Computed values

* bare TiN(100), reaction SiMe3(NHSiMe3) → hmds* + H* (by N-H scission, with the H going to the surface's N; SiMe3(NHSiMe3) = hexamethyldisilazane), 1.16 nm² cell: optB88-vdW//r2SCAN+rVV10 (remark: r2SCAN+rVV10 missed its lab check on barriers) activation barrier from the adsorbed state 0.98 eV, apparent barrier (transition state vs. separated reactants) 0.00 eV
* hydroxylated α-Al$_2$O$_3$(0001) surface with 15.3 bridging OH groups per nm², band of the antisymmetric Mo-F stretch of F bonded to Mo (mixed with the bend of OH bonded to two Al; the higher in wavenumber of 2 such; one mode per cell) at the reacting site after the step O-H* + MoF6 → O-MoF5* + HF, 1.4 nm² supercell: r2SCAN+rVV10 (remark: the product may have lower forms; less sure, as it couples to atoms that were held) assigned motion's contribution to the vibrational band 67 %
* wurtzite ZnO with 66.7% Mg on the cation sublattice, σ = 0, single SQS configuration, Mg$_{32}$Zn$_{16}$O$_{48}$: HSE06 (remark: this method missed its lab check) calculated electronic band gap (counting any defect levels) 4.1 eV
* In-Ga-Zn oxide (amorphous, 4:2:3 metal atomic ratio), O atom (bonded to 1 In, 1 Ga and 2 Zn; 2.70 Å from the defect) at interstitial H (charge -1; as H on metal; nearest metals In at 1.8 Å, In at 2.1 Å, Zn at 2.5 Å, Ga at 2.5 Å and Zn at 3.2 Å): LAK on r2SCAN geometries (remark: such values missed their lab check; a learned potential made the glass; usually not the lowest form at this charge) C_Q(¹⁷O) -4.63 MHz
* one iridium atom on free-standing monolayer 1H-WS$_2$ with one tungsten vacancy: rev-vdW-DF2 on r2SCAN+rVV10 geometries (remark: the same calculation in r2SCAN+rVV10 missed its lab check) E$_{sheet}$ + E$_{free}$ atom − E$_{sheet}$+atom at the most stable site 10.09 eV, lowest-energy-site energy with respect to an adatom on the pristine monolayer -7.01 eV
* InGaZnO$_4$ in the amorphous phase, O atom (bonded to 3 In and 1 Zn; 2.98 Å from the defect) at an O vacancy holding one H (charge -1; as H on metal; the missing O was bonded to 2 In and 2 Zn; nearest metals In at 2.0 Å, Zn at 2.0 Å, In at 2.5 Å, Zn at 2.8 Å and Ga at 3.6 Å): LAK on r2SCAN geometries (remark: such values missed their lab check; a learned potential made the glass; it may ionize in a larger cell; metals trap two of the electrons, and in HSE06 such forms are almost never as stable as charge +1; the sign means little, as η is near 1) C_Q(¹⁷O) 2.32 MHz
* epsilon-Cu$_3$Sn (space group Pmmn), a < b setting: r2SCAN+SOC (remark: not checked against measurements) spin-summed Fermi surface area 31.2 Å⁻², average Fermi velocity 11.1 ×10⁵ m/s, g(E$_F$), electronic density of states per atom at the Fermi level 0.251 states/(eV atom)
* clean NiSi(010) (Pnma setting, b the shortest axis), surface Si atom (bonded to 4 Ni, and to O of the adsorbate; level with the adsorbate-free surface's top heavy atom) beside intact adsorbed O2, θ = 0.89 nm⁻²: r2SCAN ΔSCF on r2SCAN+rVV10 geometries (remark: its lab check passed, but had no case like this; the thin slab distorts; the surface is metastable, as it has a lower form; at best metastable, as a reacted form is lower) Si 2p3/2 core-level binding energy relative to E$_F$ (calibrated against one experimental peak) 99.61 eV, Si 2p3/2 binding energy shift relative to the substrate peak 0.05 eV, Si 2p3/2 XPS shift due to initial-state effects, measured from the substrate's own peak -0.08 eV, final-state component of the Si 2p3/2 CLS (referenced to the substrate line) 0.13 eV
* In-Ga-Zn oxide (amorphous, 1:1:2 metal atomic ratio), O atom (bonded to 1 Ga and 3 Zn at 1.97 to 2.05 Å), sample 5, generated by quenching, no defect introduced: HSE06 on r2SCAN geometries (remark: such values missed their lab check; a learned potential made the glass) C_Q(¹⁷O) -3.22 MHz
* a shorted capacitor of wurtzite Al0.67Sc0.33N (0001) between Ru-ended RuAl(001) electrodes, 8 cation planes thick, ordered alloy with zigzag chains of the rarer cation, CsCl-type RuAl strained to fit the film, abrupt single-domain model: PBEsol with a finer k-mesh on r2SCAN+rVV10 geometries (remark: the same calculation in HSE06 missed its lab check; the electrode is strained by up to 5.5%) Schottky barrier for electrons Φ$_{Bn}$ (P away from the contact) 1.14 eV, Φ$_n$ (P pointing toward the interface) 0.58 eV, E$_F$ − E$_V$ at the interface that the polarisation points away from 1.53 eV, p-type SBH (polarization into the interface) 2.09 eV
* hydroxylated β-Ga2O3(010), with 5.8 terminal OH and 5.8 bridging OH per nm², surface O atom (bonded to H and Ga, and to Mo of the adsorbate; 0.4 Å below the adsorbate-free surface's top heavy atom; one of 2 alike) beside the adsorbed product of the step O-H* + MoO2Cl2 → O-MoO2Cl* + HCl, coverage 0.73 per nm²: r2SCAN+rVV10 (remark: the product may have lower forms) d(O–H) 0.96 Å, d(O–Ga) 1.91 Å, interatomic distance of the O-Mo bond (substrate to adsorbate) 2.28 Å
* polar o-phase (Pca21) HfO$_2$ (001) film with 6 layers of metal ions and vacuum on both sides, polar axis c, 1×2 cell, with 2 × (OH⁻ added on the positive face and H⁺ added on the negative face), doped with 1 La for Hf and 1 interstitial H per 52 Å² cell, dopants in the outermost cation layer at the polarization's positive face: LDA on r2SCAN+rVV10 geometries (remark: not checked against measurements; includes a lasting rearrangement of the host; sensitive to the arrangement of H) dopant-induced shift in the vacuum-level step ΔE$_{vac}$ (P+ surface minus P− surface) -0.44 eV
* ferroelectric LiNbO$_3$, hydrogen at the oxygen position: r2SCAN shortest H–O bond length, q = +3 0.99 Å, H dopant offset from the lattice site at q = +3 2.95 Å, shortest H–Nb bond length, q = 0 1.98 Å, H dopant offset from the lattice site at q = 0 0.08 Å
* Ru (space group P63/mmc), Be on Ru's site at the top of the slip by 1/3[1-100] on (0001): PBEsol on r2SCAN geometries (remark: not checked against measurements; the reference site may not be converged) segregation energy at the site closest to the fault plane (negative = bound) -0.464 eV
* gaseous Sc(hfac)3, from the crystal with space group P-3, 6 formula units per primitive cell, hypothetical packing copied from the Mo analogue: rev-vdW-DF2 dipole moment μ 0.02 D, mean distance between bonded scandium and oxygen atoms 2.101 Å
* In-Ga-Zn oxide (amorphous, 3:1:1 metal atomic ratio), O atom (neighbours Zn at 1.97 Å (which has 4 O), In at 2.14 Å (6 O), In at 2.31 Å (6 O), In at 2.51 Å (6 O)), pristine, quenched model 1, 1 eV broadening, energies calibrated against the measured ZnO peak: LAK with a full core hole on r2SCAN geometries (remark: such values missed their lab check; a learned potential made the glass) oxygen K-edge photoabsorption onset (defined by σ reaching 0.25 Mb) 530.94 eV, center of gravity of the O K-edge absorption from 528 to 548 eV 538.07 eV, energy of the 1st of 3 peaks in the oxygen K-edge X-ray absorption spectrum 533.4 eV, energy position of oxygen K-edge XANES peak 2 of 3 536.6 eV, O K-edge XANES peak position (peak 3 of 3) 538.9 eV